Computed values

interface-adjacent O vacancy for o-Hf0.5Zr0.5O2(100) on a-Al2O3, 5.1 Å into the amorphous Al2O3 from interface 2, at a site bonded to 3 Al
functional: TASK
remark: one site in one model; a metastable level in HSE06; a lower structure may be missing; the same calculation in HSE06 missed its lab check
trap energy above the o-Hf0.5Zr0.5O2 valence band maximum, +2/+1 transition: 2.64 eV